compound	theory	remark	result
dissociative electron attachment to gas-phase CoOCl$_{2}$ yielding CoOCl⁻ + Cl	r²SCAN-D4//ωB97X-D3(BJ)	not checked against measurements	thermochemical threshold energy at 0 K -0.19 eV
gas-phase reaction SnCl4 + H2O → SnCl3(OH) + HCl	CCSD(T)//PBE0-D3(BJ)	not checked against measurements	reaction enthalpy at 298 K 53.2 kJ/mol